| crystal | symmetry | system | functional | remark | formation energy E<sub>f</sub> [eV] |
|---|---|---|---|---|---|
| Nb<sub>3</sub>MoN<sub>4</sub> | #187 | neutral missing niobium atom (VNb) (site 1 of 2), 32-atom cell, from the pure elements | r2SCAN meta-GGA | - | 2.35 |
| SrHOI | #186 | neutral missing hydrogen atom (VH), 32-atom cell, from the pure elements | GGA-PBEsol | - | 3.02 |
| Ca<sub>2</sub>Rh<sub>3</sub>AgO<sub>8</sub> | #160 | neutral missing calcium atom (VCa) (6-fold site), 56-atom cell, from the pure elements | SevenNet-l3i5 (machine-learned potential) | - | 6.56 |
| AuAg5Te8 | I-4 | neutral Ag vacancy (next to 4 Te), 28-atom cell, from the pure elements | GGA-PBEsol | - | 0.23 |
| MgPt<sub>2</sub>Al | #123 | neutral antisite platinum on the aluminum sublattice (PtAl), 32-atom cell, from the pure elements | MACE-MPA-0 (machine-learned potential) | - | 1.89 |
| Ba<sub>2</sub>PdAu<sub>3</sub>Ga<sub>4</sub> | #115 | neutral missing gallium atom (VGa) (site 1 of 3), 30-atom cell, from the pure elements | r2SCAN meta-GGA | - | 0.93 |
| Ta<sub>3</sub>Mo<sub>2</sub>Cr<sub>3</sub>N<sub>4</sub> | #99 | neutral antisite molybdenum on the chromium sublattice (MoCr) (14-fold site), 48-atom cell, from the pure elements | r2SCAN meta-GGA | - | 0.08 |
| WMoPt2 | P4/mmm | neutral Mo vacancy, 32-atom cell, from the pure elements | HSE06 hybrid DFT | doubtful: it includes the strain energy of another functional's geometry | 1.82 |
| KB<sub>2</sub>SbO<sub>6</sub> | #148 | neutral copper interstitial defect (Cu<sub>i</sub>), 40-atom cell, from the pure elements | BEEF-vdW | doubtful: it includes the strain energy of another functional's geometry | 3.33 |
| La<sub>4</sub>GeAsS<sub>2</sub> | #10 | neutral missing lanthanum atom (VLa) (next to 1 As, 2 Ge and 3 S), 32-atom cell, from the pure elements | GGA-PBEsol | - | 4.70 |
| ordered Rb<sub>0.5</sub>Na<sub>2.5</sub>As | #71 | neutral missing arsenic atom (VAs), 32-atom cell, from the pure elements | GGA-PBEsol | - | 1.92 |
| Y<sub>4</sub>Ag<sub>3</sub>Ga | #166 | neutral missing silver atom (VAg) (site 1 of 2), 32-atom cell, from the pure elements | rMS-RPBEl | doubtful: it includes the strain energy of another functional's geometry | 1.49 |